Crystal & Space group & Case & Method & Result \\
\hline
Zr-Ta-Zn compound Zr$_{4}$TaZn$_{5}$ & P4/mmm & - & r2SCAN & mean Bader basin volume (Zr) 16.6 Å³; mean Bader basin volume (Ta) 17.9 Å³; mean Bader basin volume (Zn) 18.8 Å³ \\
Cr-Rh-Pd compound Cr$_{2}$Rh$_{9}$Pd & P4/mmm & - & r2SCAN & energy of formation -0.09 eV per atom \\
Ca3PdSn3Ge2 & P-62m & 119Sn Mössbauer spectrum & r2SCAN & isomer shift against CaSnO3 or SnO2 (Sn) 2.16 mm/s; quadrupole splitting (Sn) 1.15 mm/s; field gradient Vzz (Sn) -13.9 ×10²¹ V/m²; field gradient's asymmetry (Sn) 0.11 \\
Ag-Zn-Al compound AgZn$_{4}$Al$_{5}$ & C2/m & - & r2SCAN & absorption of a small sphere in water (400 to 700 nm) 6.5 μm²/μm³; absorption of a small sphere in water (700 to 1350 nm) 0.82 μm²/μm³ \\
Yb-Au compound YbAu & Pm$\bar{3}$m & - & r2SCAN & energy of formation -0.92 eV per atom \\
Rb2AgLuF6 & I4/m & - & r2SCAN with spin–orbit coupling & valence spin splitting 0.00 meV; valence spin splitting coefficient α 0.00 eV Å; conduction spin splitting 0.00 meV; conduction spin splitting coefficient α 0.00 eV Å \\
Y$_{6}$AuP$_{2}$Se$_{3}$ & C2/m & - & r2SCAN & unscreened plasma energy of free electrons 2.41 eV; least unscreened plasma energy over polarisations 1.74 eV; lowest plasmon 16.09 eV; sunlight absorbed by an opaque piece 57 %; daylight through a 10 nm film 64 %; width of hyperbolic range 0.00 eV \\
Zr8Co2Rh & C2/m & - & r2SCAN & colour CIELAB (L*) 79; colour CIELAB (a*) 1; colour CIELAB (b*) 0.00; colour CIELAB (C*) 1 \\
NdAuAs2 & Pnma & - & r2SCAN & states at the Fermi level per eV per atom of its element (Nd 5d) 0.089; states at the Fermi level per eV per atom of its element (Au 5d) 0.036; states at the Fermi level per eV per atom of its element (As 4s) 0.014; states at the Fermi level per eV per atom of its element (As 4p) 0.14 \\
Pd-Pt-Cu compound PdPtCu$_{2}$ & P4/mmm & - & r2SCAN & energy of formation -0.13 eV per atom \\
lithium cerium scandium selenide (Li$_{3}$CeSc$_{2}$Se$_{6}$) & C2/m & - & r2SCAN shifted to the HSE06 gap & computed onset above band gap 0.53 eV; onset of direct absorption at 10 per μm 4.84 eV; direct absorption at 589 nm 0.00 per μm; efficiency of an ideal solar cell 0.5 μm thick by direct absorption 4.8 % \\
gadolinium bismuth oxide (Gd$_{3}$BiO$_{7}$) & Cmcm & - & r2SCAN & hole mass (along a) 0.95 m_e; hole mass (along b) 3.8 m_e; hole mass (along c) 7.4 m_e \\
La4BiAsTe2 & P2/m & - & r2SCAN+rVV10 & energy of formation -1.73 eV per atom \\
iron nitride (Fe$_{12}$N$_{5}$) & P$\bar{3}$1m & - & r2SCAN & nearest neighbours (Fe–N) 1.92 Å \\
HfTi$_{3}$CN$_{3}$ & Pm$\bar{3}$m & - & r2SCAN & permittivity at 633 nm (ε1) -4.0; permittivity at 633 nm (ε2) 4.8 \\
europium mercury tin sulfide (EuHgSnS$_{4}$) & Ama2 & - & r2SCAN+rVV10 & band centre from the valence band top (filled shells, Sn 5s) -9.87 eV; electrons per atom (filled shells, Sn 5p) 2.0; electrons per atom (filled shells, S 3p) 4.7; band centre from the valence band top (filled shells, S 3p) -3.92 eV \\
SrGeO$_{3}$ & C2/c & - & r2SCAN shifted to the HSE06 gap & refractive index at 589 nm (at 30° from c) 1.73; refractive index at 589 nm (along b) 1.75; refractive index at 589 nm (at 40° from a) 1.76 \\
Sr3GaP3 & Pnma & - & r2SCAN+rVV10 shifted to the HSE06 gap & refractive index at 589 nm (along a) 3.22; refractive index at 589 nm (along b) 3.08; refractive index at 589 nm (along c) 3.22 \\
yttrium cobalt ruthenium silicide (Y$_{2}$CoRuSi$_{2}$) & P$\bar{4}$m2 & - & r2SCAN & site moments (Co) 0.11 μB; site moments (Ru) -0.05 μB \\
CsBrCl & I4/mmm & - & r2SCAN & r2SCAN gap without the coupling 2.66 eV \\
barium copper arsenide (Ba$_{2}$CuAs$_{2}$) & C2/m & - & r2SCAN+rVV10 & mean Bader basin volume (Ba) 27.8 Å³; mean Bader basin volume (Cu) 18.3 Å³; mean Bader basin volume (As) 32.4 Å³ \\
calcium palladium gallium arsenide (Ca$_{2}$Pd$_{4}$GaAs$_{3}$) & P$\bar{4}$m2 & - & r2SCAN & plasma frequency 4.39 eV; rms Fermi velocity 5.21 ×10⁵ m/s; resistivity times mean free path 13.8 ×10⁻¹⁶ Ω m²; lowest plasma frequency 3.71 eV; highest plasma frequency 4.69 eV; resistivity times mean free path along best axis 11.9 ×10⁻¹⁶ Ω m² \\
Sr7Ge3N2 & Cmmm & - & r2SCAN & unscreened plasma energy of free electrons 1.66 eV; least unscreened plasma energy over polarisations 0.54 eV; lowest plasmon 7.09 eV; sunlight absorbed by an opaque piece 64 %; daylight through a 10 nm film 40 %; width of hyperbolic range 0.16 eV \\
calcium copper aluminum germanide (CaCuAlGe$_{2}$) & I$\bar{4}$m2 & - & r2SCAN & field gradient Vzz (Ca) 0.40 ×10²¹ V/m²; field gradient's asymmetry (Ca) 0.00; quadrupole coupling size (Ca) 0.398 MHz; highest NQR line (Ca) 0.085 MHz; field gradient Vzz (Cu) -1.36 ×10²¹ V/m²; field gradient's asymmetry (Cu) 0.00 \\